First-principles data

RPBE ΔSCF on r2SCAN+rVV10 geometries run on (111)-oriented CoSi2 with a bare surface ending in the atomic planes Si, Co, Si, W atom (bonded to O and 4 Cl, and to Si and Co of the surface) of intact adsorbed WOCl4, θ = 0.91 nm⁻² (remark: not checked against measurements; partly dissociated, with a bond stretched by over 18%; at best metastable, as a reacted form is lower; less sure for a transition metal in a compound) finished: vacuum-referenced W 4f7/2 BE shift (WF of the adsorbate-free surface added) from W coordinated to O and 4 Cl in WOCl4 vapor = -5.03 eV
PBEsol ΔSCF on r2SCAN+rVV10 geometries run on Ir(111) surface with a 1/4 ML (2×2) oxygen overlayer in fcc hollow sites, W atom (bonded to O and 4 Cl, and to O of the surface) of intact adsorbed WOCl4, θ = 0.98 nm⁻² (remark: not checked against measurements; partly dissociated, with a bond stretched by over 18%; at best metastable, as a reacted form is lower; a bond of the surface opens; less sure for a transition metal in a compound) finished: vacuum-referenced W 4f7/2 BE shift (WF of the adsorbate-free surface added) from W coordinated to O and 4 Cl in WOCl4 vapor = -3.40 eV